At the PBEsol with spin-orbit coupling level, an SnS-type monolayer of SnSiS2 (Si and S above, Sn and S below) (relaxed from a polar start) (remark: not checked against measurements; another form is lower than the polar one) shows a valence band maximum relative to the vacuum above (at 0.78 of the way from Γ to X) of -5.345 eV and a conduction band minimum relative to the vacuum above (at 0.91 of the way from Γ to Y) of -4.621 eV.

According to r2SCAN+rVV10, a bilayer of α-In2Se3-type Ga2Te3 (fourfold side down) on α-In2Se3-type Ga2Te3 (fourfold side up) in AcBbA CbBaC stacking (sites lettered from the bottom, anions in capitals) (remark: not checked against measurements; a layer's own planes slip at some shifts, so it may keep its form only by symmetry) has a valence band maximum relative to the vacuum above (at 0.30 of the way from Γ to M) of -5.372 eV, a share of the valence band maximum on layer 1 from the bottom of 50 %, a share of the valence band maximum on layer 2 from the bottom of 50 %, a conduction band minimum relative to the vacuum above (at M) of -5.045 eV, a share of the conduction band minimum on layer 1 from the bottom of 50 % and a share of the conduction band minimum on layer 2 from the bottom of 50 %.

According to rev-vdW-DF2 with spin-orbit coupling, a parallel bilayer of CdI2-type ZnCl2 on GaS in AbbA BcA stacking (sites lettered from the bottom, anions in capitals, strained to a common lattice) (remark: not checked against measurements) has a valence band maximum relative to the vacuum above (at 0.27 of the way from Γ to K) of -6.365 eV, a share of the valence band maximum on layer 1 from the bottom of 96 %, a share of the valence band maximum on layer 2 from the bottom of 4 %, a conduction band minimum relative to the vacuum above (at M) of -3.893 eV, a share of the conduction band minimum on layer 1 from the bottom of 87 % and a share of the conduction band minimum on layer 2 from the bottom of 13 %.

According to rev-vdW-DF2, a bilayer of MoSiGeN4 (N-Ge-N-Mo-N-Si-N from the bottom) on MoSiGeN4 (N-Si-N-Mo-N-Ge-N from the bottom) in AbBcBbA BcCaCcB stacking (sites lettered from the bottom, anions in capitals) (remark: not checked against measurements) has a valence band maximum relative to the vacuum above of -5.250 eV and a conduction band minimum relative to the vacuum above of -4.060 eV.

According to optB86b-vdW, a bilayer of GaSe-type GaInTe2 (Te-Ga-In-Te from the bottom) in AbbA CaaC stacking (sites lettered from the bottom, anions in capitals) (remark: not checked against measurements) has a valence band maximum relative to the vacuum above of -5.222 eV and a conduction band minimum relative to the vacuum above of -4.385 eV.

According to optB86b-vdW, a bilayer of WSiGeN4 (N-Ge-N-W-N-Si-N from the bottom) on WSi2N4 in AbBcBbA BcCaCcB stacking (sites lettered from the bottom, anions in capitals, strained to a common lattice) (remark: not checked against measurements) has a valence band maximum relative to the vacuum above of -4.552 eV and a conduction band minimum relative to the vacuum above of -3.363 eV.

At the LDA level, a bilayer of GaSe-type Ga2SeTe (Se-Ga-Ga-Te from the bottom) on ZrSe2 in AbC AbbA stacking (sites lettered from the bottom, anions in capitals, strained to a common lattice) (remark: not checked against measurements; rough, as the gap is nearly or fully closed) shows a valence band maximum relative to the vacuum above of -4.878 eV and a conduction band minimum relative to the vacuum above of -4.874 eV.

According to rev-vdW-DF2 with spin-orbit coupling, a 5-layer stack of InSe in AbbA BccB CaaC BccB CaaC stacking (sites lettered from the bottom, anions in capitals) (remark: not checked against measurements) has a valence band maximum relative to the vacuum above (at 0.12 of the way from Γ to K) of -5.563 eV, a share of the valence band maximum on layer 1 from the bottom of 11 %, a share of the valence band maximum on layer 2 from the bottom of 23 %, a share of the valence band maximum on layer 3 from the bottom of 29 %, a share of the valence band maximum on layer 4 from the bottom of 25 % and a share of the valence band maximum on layer 5 from the bottom of 12 %.

At the LDA level, a parallel bilayer of GaSe-type AlSe on PtSe2 in AbC AbbA stacking (sites lettered from the bottom, anions in capitals, strained to a common lattice) (remark: not checked against measurements) shows a valence band maximum relative to the vacuum above of -5.290 eV and a conduction band minimum relative to the vacuum above of -4.201 eV.

At the r2SCAN+rVV10 level, antiparallel (AP) GaSe-type InS on ZrSe2, stacked AbC BaaB from bottom to top (sites lettered from the bottom, anions in capitals, strained to a common lattice) (remark: not checked against measurements) shows a valence band maximum relative to the vacuum above (at Γ) of -6.126 eV, a share of the valence band maximum on layer 1 from the bottom of 100 %, a share of the valence band maximum on layer 2 from the bottom of 0.00 %, a conduction band minimum relative to the vacuum above (at M) of -5.199 eV, a share of the conduction band minimum on layer 1 from the bottom of 99 % and a share of the conduction band minimum on layer 2 from the bottom of 1 %.

At the optB86b-vdW level, a bilayer of ZrSSe (Se-Zr-S from the bottom) on ZrSSe (S-Zr-Se from the bottom) in AbC AbC stacking (sites lettered from the bottom, anions in capitals) (remark: not checked against measurements) shows a valence band maximum relative to the vacuum above of -5.926 eV and a conduction band minimum relative to the vacuum above of -5.350 eV.

At the rev-vdW-DF2 with spin-orbit coupling level, BP on WSSe (Se-W-S from the bottom) in AbA Ca stacking (sites lettered from the bottom, anions in capitals, strained to a common lattice) (remark: not checked against measurements) shows a valence band maximum relative to the vacuum above (at K) of -5.329 eV, a share of the valence band maximum on layer 1 from the bottom of 20 %, a share of the valence band maximum on layer 2 from the bottom of 80 %, a conduction band minimum relative to the vacuum above (at K) of -4.378 eV, a share of the conduction band minimum on layer 1 from the bottom of 6 % and a share of the conduction band minimum on layer 2 from the bottom of 94 %.

At the rev-vdW-DF2 level, a bilayer of α-In2Se3-type Al2Te3 (fourfold side down) in AbBcA BcCaB stacking (sites lettered from the bottom, anions in capitals) (remark: not checked against measurements; rough, as the gap is nearly or fully closed) shows a valence band maximum relative to the vacuum above of -5.703 eV and a conduction band minimum relative to the vacuum above of -5.670 eV.

At the rev-vdW-DF2 with spin-orbit coupling level, an AbbA CbbC bilayer of GaSe-type In2SSe with an S/S interface, atomic planes Se-In-In-S-S-In-In-Se from the bottom (sites lettered from the bottom, anions in capitals) (remark: not checked against measurements) shows a valence band maximum relative to the vacuum above (at 0.17 of the way from Γ to M) of -5.917 eV, a share of the valence band maximum on layer 1 from the bottom of 50 %, a share of the valence band maximum on layer 2 from the bottom of 50 %, a conduction band minimum relative to the vacuum above (at Γ) of -4.839 eV, a share of the conduction band minimum on layer 1 from the bottom of 50 % and a share of the conduction band minimum on layer 2 from the bottom of 50 %.

At the optB86b-vdW level, monolayer InS (GaSe type) on monolayer SnSe2, parallel-stacked, AbC BccB (sites lettered from the bottom, anions in capitals, strained to a common lattice) (remark: not checked against measurements) shows a valence band maximum relative to the vacuum above of -6.157 eV and a conduction band minimum relative to the vacuum above of -5.446 eV.

At the HSE06 on r2SCAN+rVV10 geometries level, the In2S3/In2S3 bilayer with α-In2Se3-type layers, octahedral sides outward and stacking sequence AcBbA BcCaB (at +4% biaxial strain, sites lettered from the bottom, anions in capitals) (remark: not checked against measurements) shows a valence band maximum relative to the vacuum above (at K) of -7.748 eV, a share of the valence band maximum on layer 1 from the bottom of 100 %, a share of the valence band maximum on layer 2 from the bottom of 0.00 %, a conduction band minimum relative to the vacuum above (at Γ) of -6.193 eV, a share of the conduction band minimum on layer 1 from the bottom of 43 % and a share of the conduction band minimum on layer 2 from the bottom of 57 %.